bare α-Al2O3(1-102), etch step *AlCl2 + HCl(g) → *AlCl2-Cl + H (on 1 Cl) (HCl splitting its H-Cl bond; once the site has reacted with 2 HCl), 1.22 nm² cell / r2SCAN+rVV10 (remark: charges from the smooth valence density) / q_Bader(reacting O) at the TS -1.67 e / q_Bader(reacting Al) at the TS 2.47 e / q_Bader(reacting Cl) at the TS -0.55 e / q_Bader(reacting H) at the TS 0.41 e
hydroxylated hexagonal La2O3(0001), with 10.0 OH per nm², C atom (in C8H24N4Ta; bonded to 3 H and N; one of 8 alike) of the adsorbed product of the step O-H* + Ta(NMe2)5 → O-Ta(NMe2)4* + HNMe2, coverage 0.83 per nm² / r2SCAN ΔSCF on r2SCAN+rVV10 geometries (remark: its lab check passed, but had no case like this; one of several forms of this termination; the surface is metastable, as it has a lower form; the product may have lower forms; a little less sure, as it converged slowly) / BE(C 1s) relative to E_vac of the surface prior to adsorption (single-line experimental calibration) 289.34 eV